First-principles data

compound; symmetry; theory; result
VCrC; P2_12_12; r2SCAN meta-GGA; log-log slope of magnetic moment versus volume 22.4
Ti5MoMn4; P4/mmm; r2SCAN meta-GGA; "log-log slope of magnetic moment versus volume 1.95; bulk modulus B 75.4 GPa"
Cr3N2; C2/m; r2SCAN meta-GGA; "log-log slope of magnetic moment versus volume 2.88; bulk modulus B 122 GPa"
ThAu; Cmcm; r2SCAN meta-GGA; "log-log slope of magnetic moment versus volume 2.09; bulk modulus B 94.6 GPa"
Nb6Cr7; R-3m; r2SCAN meta-GGA; log-log slope of magnetic moment versus volume 19.5
V4ZnGeN2; P-6m2; r2SCAN meta-GGA; "log-log slope of magnetic moment versus volume 7.62; bulk modulus B 119 GPa"
Ag2MnSbS4; Pmn2_1; r2SCAN meta-GGA; log-log slope of magnetic moment versus volume 0.79
MnAl3; Pnma; r2SCAN meta-GGA; "log-log slope of magnetic moment versus volume 1.12; bulk modulus B 86.5 GPa"